HSE predicts that NaTiFeBiO6 in R3 (remark: doubtful: the cell and its end members may not have kept one structure) has an alloy formation enthalpy from the R3 parent compounds NaFe<sub>2</sub>BiO<sub>6</sub> and NaTi<sub>2</sub>BiO<sub>6</sub> of 58.05 meV/atom.